First-principles data

formula	space group	case	method	remark	result	measured
L12 TaRh3	-	-	TM	-	density of states within about 0.2 eV of the Fermi level 0.510 states/eV per atom; mean Fermi velocity 5.340 10⁵ m/s	-
hexagonal Hf4AuZnN2	P-6m2	-	PET-MAD-S 1.6 (machine-learned potential)	-	volume 15.6 Å³ per atom	-
chalcopyrite CdSnSb2	-	-	PET-MAD-S 1.6+D3(BJ) (machine-learned potential)	without LO-TO splitting	highest zone-center phonon 185 cm⁻¹	-
stannite Cu2CdGeTe4	-	external pressure of 2 GPa	r2SCAN	-	lattice constant a 6.112 Å; lattice constant c 11.84 Å; density 6.175 g/cm³; mean distance to the nearest neighbour 2.582 Å; shortest distance from Cd to its first shell of neighbours 2.805 Å; longest distance from Cd to its first shell of neighbours 2.805 Å	Cu2CdGeTe4 (tetragonal, I-42m) at ambient pressure: a = 6.114 Å (XRD), density = 6.05 g/cm³